r2SCAN+rVV10 run on VOSe in P1 finished: density = 5.13 g/cm³, energy above competing phases = 90 meV/atom, cohesive energy = 5.20 eV/atom, states at Fermi level = 0.25 per eV per atom
diffusion Monte Carlo on cohesion (with LDA's fixed nodes, against r2SCAN+rVV10) run on magnesium zirconium nitride MgZrN2 in R-3m finished: correction by diffusion Monte Carlo to the cohesive energy = -0.07 eV per atom
PBEsol+DMFT at 600 K with a fixed double counting run on intermetallic Ni4Pd3Cu in P4mm finished: magnetic ions' share of the states at the poorer edge of the gap by DMFT, taken as 0 if there is no gap or a wide band sets it = 0.00 %
OFR2 run on CoPd in P-6m2 finished: energy of formation = 0.11 eV/atom
DFT (r2SCAN) run on intermetallic Fe3Co4Sn in P4/mmm finished: density = 8.75 g/cm³, energy above competing phases = 48 meV/atom, cohesive energy = 4.64 eV/atom, states at Fermi level = 0.23 per eV per atom
DFT (r2SCAN) run on hafnium germanide Hf6Ge in Cmcm finished: density = 12.70 g/cm³, energy above competing phases = 155 meV/atom, cohesive energy = 6.16 eV/atom
DFT (r2SCAN) run on strontium tin oxide SrSnO2 in P4/nmm finished: density = 6.00 g/cm³, energy above competing phases = 51 meV/atom, cohesive energy = 4.95 eV/atom, states at Fermi level = 0.07 per eV per atom
DFT (r2SCAN) run on magnesium ruthenium oxide Mg3RuO5 in Cmme finished: density = 4.45 g/cm³, energy above competing phases = 38 meV/atom, cohesive energy = 5.19 eV/atom
r2SCAN+rVV10 run on aluminum vanadium sulfide Al2V2S5 in R-3m finished: net moment = 0.00 μB/atom
DFT (r2SCAN) run on intermetallic Fe5Pd in Cmmm finished: net moment = 2.41 μB/atom
r2SCAN+rVV10 run on MgBaAsF in P4/nmm finished: bulk modulus = 51 GPa
hybrid DFT (HSE06) run on Be4Ni3Al5O16 in C2/m finished: largest atomic moment = 0.86 μB, magnetisation = 0.05 T, lead of parallel spins over the best other order = -4 meV per magnetic atom
DFT (r2SCAN) run on tantalum silicide Ta4Si in Fmmm finished: volume = 17.0 Å³/atom
r2SCAN+U run on sodium iron iridium oxide Na2FeIrO6 in P2_1/c finished: largest atomic moment = 3.92 μB, magnetisation = 0.32 T, size of the spin polarisation at Fermi level = 100 %, lead of parallel spins over the best other order = 5 meV per magnetic atom
r2SCAN+rVV10 run on beryllium tin nitride BeSn2N2 in P6_3/mmc finished: net moment = 0.00 μB/atom
r2SCAN+rVV10 run on manganese disulfide in P-3m1 finished: largest atomic moment = 2.92 μB, magnetisation = 0.00 T, lead of parallel spins over the best other order = -1 meV per magnetic atom; vs measured: MnS2 (pyrite, Pa-3): ordered moment = 5 μB (for Mn)
DFT (r2SCAN) run on ScTaCo4Al2 in P4/mmm finished: shear modulus = 104 GPa, Young's modulus = 257 GPa
DFT (r2SCAN) run on calcium manganese nitride CaMn2N3 in P2/c finished: net moment = 0.00 μB/atom
DFT (r2SCAN) run on Ba2PI (0001) in R-3m (remark: may be polar) finished: surface energy = 0.75 J/m2
r2SCAN+rVV10 run on cadmium telluride (210) in Pa-3 (remark: perhaps lowered by a distortion) finished: surface energy = 0.38 J/m2
DFT (r2SCAN) run on lead scandium ruthenium oxide Pb2ScRuO6 in C2/m finished: volume = 12.9 Å³/atom
DFT (r2SCAN) run on intermetallic LaNiAl3 in I4mm finished: volume = 19.2 Å³/atom
DFT (r2SCAN) run on yttrium scandium fluoride YScF6 in P2_1/m finished: energy of formation = -4.34 eV/atom
PBEsol+DMFT at 600 K, paramagnetic run on V2SiO4 in Fd-3m, double counting: following, bands: pbesol, kelvin: 600 finished: gap of the paramagnet by DMFT = 2.6 eV, paramagnet's largest lasting local moment along one axis by DMFT = 2.87 μB, largest instantaneous local moment along one axis by DMFT = 2.96 μB
r2SCAN+rVV10 run on intermetallic CuBi3 in Cmce finished: energy of formation = 0.14 eV/atom
hybrid DFT (HSE06) run on iron aluminum oxide Fe4Al2O9 in P-3c1 finished: net moment = 0.00 μB/atom
r2SCAN+rVV10 run on Ba2GeTe2Se2 in Pnma finished: density = 5.18 g/cm³, energy above competing phases = 60 meV/atom, cohesive energy = 4.08 eV/atom
r2SCAN+rVV10 run on In2GeTe4 in P6_3/mmc finished: volume = 30.2 Å³/atom
DFT-PBEsol run on samarium chromium silicide SmCr2Si2 in I4/mmm finished: volume = 16.2 Å³/atom
DFT (r2SCAN) run on rhenium manganese carbide Re3MnC in P6_3mc finished: energy of formation = 0.06 eV/atom
DFT (r2SCAN) run on calcium manganese niobium nitride CaMnNbN3 in Cc finished: largest altermagnetic splitting = 0.26 eV, mean altermagnetic splitting = 0.071 eV, lead of the best altermagnetic order over the best other = 0.0 meV per magnetic atom
DFT (r2SCAN) run on iron vanadium oxide FeV2O4 in I4_1/amd finished: net moment = 0.00 μB/atom; vs measured: FeV2O4 (spinel, Fd-3m): saturation moment per atom = 0.279 μB (4.2 K)